Simulation summary

Formula & Symmetry & Method & Remark & Magnetic moment [μB/atom] \\
\hline
SrMn$_2$C$_2$ & #139 & PBEsol & doubtful: it relaxed to a cell whose proportions differ from the given one's by over 8% & 0.31 \\
LaGd$_3$Y$_4$Bi$_4$ & #12 & r²SCAN & - & 2.16 \\